First-principles data

Formula	Symmetry	Functional	Rh 4d orbital occupancy per atom	DOS-weighted average of E − EF over occupied Rh 4d states [eV]	Ir 5d orbital occupancy per atom	DOS-weighted average of E − EF over occupied Ir 5d states [eV]	Al 3p orbital occupancy per atom	DOS-weighted average of E − EF over occupied Al 3p states [eV]
Sr2RhIrAl4	Amm2, #38	DFT (r2SCAN)	8.7	-2.61	8.4	-2.80	2.3	-2.78